formula & case & method & mean polar displacement of the anions from their fluorite sites [Å] \\
\hline
polar o-HfO$_2$ co-doped with cation-site Y (3.12%) and anion-site F (1.56%) & stress-free, Hf$_{31}$YO$_{63}$F SQS supercell, one configuration & r2SCAN+rVV10 & 0.285 \\